DFT results

compound & functional & E$_{form}$ [eV/atom] \\
\hline
T-gadolinium tantalate & r²SCAN & -3.50 \\